{"compound": "shandite (Ni3Pb2S2)", "system": "arsenic on the lead site (As(Pb)) (8-fold site), substituted fraction x = 1/8", "method": "r2SCAN", "unit cell dimension a [angstrom]": 5.584, "lattice parameter c [angstrom]": 13.55, "⟨d⟩ from the doped site to its 8 NNs [angstrom]": 2.722, "relative variation of the volume per atom [%]": -1.880}
{"compound": "MgZnO2", "space_group": "Pmc21", "system": "yttrium on the magnesium site (Y(Mg)), substituted fraction x = 1/8", "method": "r2SCAN", "unit cell dimension a [angstrom]": 3.326, "length of lattice vector b [angstrom]": 5.688, "lattice parameter c [angstrom]": 5.176, "⟨d⟩ from the doped site to its 4 NNs [angstrom]": 2.149, "relative variation of the volume per atom [%]": 3.697}
{"compound": "HfZrS4", "space_group": "C2/m", "system": "Bi substituting for Hf, 1 in 6", "method": "PBE+D3(BJ)", "unit cell dimension a [angstrom]": 13.02, "length of lattice vector b [angstrom]": 3.661, "lattice parameter c [angstrom]": 6.335, "⟨d⟩ from the doped site to its 6 NNs [angstrom]": 2.753, "relative variation of the volume per atom [%]": 0.940}
{"compound": "Y4HfZrO10", "space_group": "Amm2", "method": "PBE", "unit cell dimension a [angstrom]": 10.91, "length of lattice vector b [angstrom]": 4.117, "lattice parameter c [angstrom]": 11.23}
{"compound": "copper (Cu)", "space_group": "Fm-3m", "method": "PBE", "unit cell dimension a [angstrom]": 3.619, "mass density [g/cc]": 8.906, "average nearest-neighbor distance [angstrom]": 2.559, "smallest interatomic separation [angstrom]": 2.559, "experiment": "a = 3.6 Å (fcc, 293 K), density = 8.94 g/cm³ (ccp, 293 K)"}
{"compound": "rhombohedral lanthanum aluminate", "system": "scandium on the aluminum site (Sc(Al)), substituted fraction x = 1/8", "method": "PBEsol", "unit cell dimension a [angstrom]": 5.406, "lattice parameter c [angstrom]": 13.14, "⟨d⟩ from the doped site to its 6 NNs [angstrom]": 2.031, "relative variation of the volume per atom [%]": 2.788}
{"compound": "ilmenite-type manganese metagermanate", "space_group": "R-3", "system": "boron on the germanium site (B(Ge)), substituted fraction x = 1/8", "method": "r2SCAN", "unit cell dimension a [angstrom]": 4.976, "lattice parameter c [angstrom]": 14.33, "⟨d⟩ from the doped site to its 6 NNs [angstrom]": 2.132, "relative variation of the volume per atom [%]": -1.917}
{"compound": "gallium telluride (GaTe)", "system": "germanium on the gallium site (Ge(Ga)) in a sheet, substituted fraction x = 1/18", "method": "PBEsol", "unit cell dimension a [angstrom]": 4.059, "separation of the outermost nuclei along the surface normal [angstrom]": 5.040, "⟨d⟩ from the doped site to its 4 NNs [angstrom]": 2.673, "ΔA_atom/A_atom [%]": 0.263}